Computed values

Task: estimate the LDA result for Pb in Im-3m (remark: doubtful).
Answer: E − E_fcc 41.53 meV per atom

Task: estimate the MACE-MPA-0 (machine-learned potential) result for hcp Ag in P63/mmc (started as hcp).
Answer: E − E_fcc 1.78 meV per atom